{"formula": "TiMoSi4", "sg": "Amm2, No. 38", "xc": "PBE", "ΔE_f [eV/atom]": -0.33}
{"formula": "Ge5SnN8", "sg": "Pm", "xc": "revPBE", "m_e* [m_0]": 0.19}
{"formula": "Bi3AlO6", "sg": "R3, No. 146", "case": "+3% biaxial strain in the (0001) plane, other dimensions held", "xc": "PBE0@PBE", "calculated band-gap energy [eV]": 4.09}
{"formula": "La2SO6", "sg": "C2/c, No. 15", "xc": "PBE", "calculated smallest valence-to-conduction band gap at the same k-point [eV]": 4.930, "observed": "band gap = 5.3 eV (monoclinic)"}
{"formula": "B2 caesium bromide", "xc": "PBEsol", "incompressibility [GPa]": 16, "observed": "bulk modulus = 15.7 GPa (B2 (CsCl-type))"}
{"formula": "wurtzite AlSb", "sg": "P63mc", "case": "-1.5% biaxial strain in the (0001) plane", "xc": "PBE0", "calculated band-gap energy [eV]": 2.22, "observed": "unstrained AlSb (phase not stated): band gap = 1.6 eV (indirect, conduction minimum near X)"}
{"formula": "Tl8C4Te2SeS", "sg": "R3m", "case": "-2% biaxial strain in the (11-20) plane", "xc": "HSE06", "remark": "doubtful: it includes the strain energy of another functional's geometry", "E_strained − E_unstrained [meV/atom]": -1.155}
{"formula": "SiGe", "sg": "R-3m", "case": "+1.5% biaxial strain in the (0001) plane, other dimensions held", "xc": "HSE06", "calculated smallest valence-to-conduction band gap at the same k-point [eV]": 0.992}
{"formula": "Mn11HgO16", "sg": "C2, No. 5", "xc": "PBE+U", "volume per atom [Å3/atom]": 12.1}
{"formula": "W2CuAl5", "sg": "P4/mmm, No. 123", "case": "+1.6% biaxial strain in the (110) plane, other dimensions held", "xc": "PBE", "remark": "doubtful: the result may have an error that comes from the set-up or the analysis", "E_strained − E_unstrained [meV/atom]": 8.385}
{"formula": "MgTiCo6C2", "sg": "P4/mmm, No. 123", "xc": "r2SCAN", "ΔE_f [eV/atom]": -0.06}
{"formula": "Cr2MoO9", "sg": "Cmmm, No. 65", "xc": "PBE", "density of electronic states g(E) within roughly 0.4 eV on either side of the Fermi level [states/eV per atom]": 0.355, "spin polarisation near the Fermi level [%]": -12.03, "maximum atom-resolved spin moment [Bohr magnetons]": 0.113}